Compound; System; Method; Remark; Result
Si(100)-(2×1), with one Br on each dimer atom; one impact of a neutral 25 eV Cl atom, incident along the normal, aimed at a point 0.1 Å from the highest Si atom, on a line that passes 0.77 Å from Br 2.1 Å above the top and 0.10 Å from Si at the top, slab at 0 K; r²SCAN molecular dynamics; "not checked against measurements; one trajectory, not a mean"; "post-relaxation number of broken bonds between the remaining slab atoms 4; post-relaxation number of new bonds between the remaining slab atoms 4"
initially bare monoclinic HfO2(-111), after adding 10.7 HCl per nm²; one impact of a neutral 25 eV Ar atom, normal incidence, impact line 1.65 Å from a Cl atom 1.4 Å below the top and 0.67 Å from a H atom 4.0 Å below the top, slab at 0 K; r²SCAN molecular dynamics; "not checked against measurements; a longer run might end differently; one trajectory, not a mean"; "post-relaxation number of broken bonds between the remaining slab atoms 2; post-relaxation number of new bonds between the remaining slab atoms 6"
adsorbate-free amorphous InGaZnO4; one impact of a neutral 5 eV F atom, normal incidence, aimed 0.1 Å from the highest In atom, on a line passing 1.69 Å from O at the top and 0.10 Å from In 1.2 Å below the top, slab at 0 K; r²SCAN molecular dynamics; "not checked against measurements; one trajectory, not a mean; a learned potential made the glass"; number of ruptured substrate bonds in the final configuration 0.00
MoS2 monolayer; one impact of a neutral 25 eV F atom, incident along the normal, aimed at a point 0.1 Å from the highest Mo atom, on a line that passes 1.77 Å from S at the top and 1.80 Å from S at the top, slab at 0 K; r²SCAN molecular dynamics; "not checked against measurements; one trajectory, not a mean"; number of ruptured substrate bonds in the final configuration 0.00